First-principles data

TiMoCN (space group P3m1), fluorine atom occupying a carbon lattice site (FC) (site 2 of 2), 1 of 8 replaced
functional: PET-MAD-S 1.6 (machine-learned potential)
substitution energy: -2.69 eV

TiV3O8 (space group C2/m)
functional: DFT (PBEsol)
formation energy: -2.58 eV per atom